Simulation summary

We ran SevenNet-l3i5+D3(BJ) (machine-learned potential) on orthorhombic Cd3Hg2Se4Te (space group Imm2, orthorhombic) and found that its formation energy is -0.36 eV/atom.

We ran rev-vdW-DF2 on orthorhombic AsTe (space group Cmcm, orthorhombic) (remark: doubtful: two programs disagree under rev-vdW-DF2) and found that its formation energy is 0.14 eV/atom.

We ran RPA@PBEsol on B11 AuTi (space group P4/nmm, tetragonal) (remark: doubtful: it includes the strain energy of another functional's geometry) and found that its formation energy is -0.46 eV/atom.

We ran r2SCAN on cubic GaZr3 (space group Pm-3m, cubic) and found that its formation energy is -0.36 eV/atom.

When orthorhombic GeSi5 (space group Fmm2, orthorhombic) is calculated with MACE-MPA-0 (machine-learned potential), the formation energy is 0.11 eV/atom.

We ran MACE-MPA-0 (machine-learned potential) on trigonal IO6PtRb (space group P312, trigonal) and found that its formation energy is -0.89 eV/atom.

When BaLi2Pd (space group Cmcm) is calculated with r2SCAN, the formation energy is -0.30 eV/atom.

We ran SevenNet-0 (machine-learned potential) on tetragonal Au2BeF4 (space group I-42m, tetragonal) and found that its formation energy is -1.54 eV/atom.

When trigonal Au4Ga3P3 (space group P3m1, trigonal) is calculated with PBEsol, the formation energy is 0.05 eV/atom.

When tetragonal CoNb4P (space group P4/mcc, tetragonal) is calculated with LAK (remark: doubtful: it includes the strain energy of another functional's geometry), the formation energy is -0.36 eV/atom.

When orthorhombic In2O (space group Imma, orthorhombic) is calculated with N12 (remark: doubtful: it includes the strain energy of another functional's geometry), the formation energy is -0.44 eV/atom.

We ran HSE06 on Au2HgGeS4 (space group I-42m) and found that its formation energy is -0.11 eV/atom.

We ran MACE-MPA-0 (machine-learned potential) on CrNb4 (space group I4/m) and found that its formation energy is 0.05 eV/atom.

When Ag4NiPtSe4 (space group Cm) is calculated with r2SCAN (remark: doubtful: it includes the strain energy of another functional's geometry), the formation energy is -0.17 eV/atom.

When monoclinic C12H8AgN5O3 (space group C2, monoclinic) is calculated with rVV10, the formation energy is -0.05 eV/atom.

When tetragonal Al2Fe2Y (space group I4/mmm, tetragonal) is calculated with MACE-MPA-0 (machine-learned potential), the formation energy is -0.24 eV/atom.

We ran BEEF-vdW on monoclinic Co2NiPd (space group P21/m, monoclinic) (remark: doubtful: it includes the strain energy of another functional's geometry) and found that its formation energy is 0.10 eV/atom.

We ran r2SCAN on rhombohedral Al2AsGa3P4 (space group R3m, rhombohedral) and found that its formation energy is -0.58 eV/atom.

When hexagonal BaO3Rh (space group P63/mmc, hexagonal) is calculated with HSE06, the formation energy is -1.65 eV/atom.

We ran revTPSS on monoclinic Se4TiW (space group P2/m, monoclinic) (remark: doubtful: it includes the strain energy of another functional's geometry) and found that its formation energy is -0.73 eV/atom.

When orthorhombic Pb2SeTe4Zn3 (space group Immm, orthorhombic) is calculated with PBEsol, the formation energy is -0.21 eV/atom.

When CsCrSb2S7 (space group C2) is calculated with r2SCAN, the formation energy is -0.57 eV/atom.

When cubic Cr2FeGa (space group F-43m, cubic) is calculated with mBEEF (remark: doubtful), the formation energy is -0.01 eV/atom.

We ran MACE-MPA-0 (machine-learned potential) on monoclinic Hf4Ni2PdPtSi4 (space group Pm, monoclinic) and found that its formation energy is -0.80 eV/atom.

When monoclinic Ge3Hf3S2Se10 (space group Cm, monoclinic) is calculated with rev-vdW-DF2, the formation energy is -0.73 eV/atom.

When tetragonal CdO4Sn3 (space group P4mm, tetragonal) is calculated with r2SCAN+rVV10, the formation energy is -1.29 eV/atom.

When trigonal F6Mg3S2Si (space group P-3m1, trigonal) is calculated with rev-vdW-DF2, the formation energy is -2.59 eV/atom.

When monoclinic Ga3In5S8 (space group Pm, monoclinic) is calculated with HSE06 (remark: doubtful: it includes the strain energy of another functional's geometry), the formation energy is -0.60 eV/atom.

We ran PET-MAD-S 1.6 (machine-learned potential) on Mo5Sn (space group Cmmm) and found that its formation energy is 0.16 eV/atom.

When trigonal PdPt2Se6 (space group P-31m, trigonal) (P-31m atomic arrangement with 33% mixed pairs) is calculated with OFR2 (remark: doubtful: it includes the strain energy of another functional's geometry), the formation energy is -0.40 eV/atom.

When monoclinic Al4CoCu (space group C2/m, monoclinic) is calculated with BEEF-vdW, the formation energy is -0.21 eV/atom.

We ran PBEsol on Sr3Al3Ge2NbO14 (space group P321) and found that its formation energy is -2.78 eV/atom.